Zr2TiC2 (C2/m), interstitial Se / DFT-r2SCAN / net cell magnetic moment change ΔM for one added Se atom 0.00 μB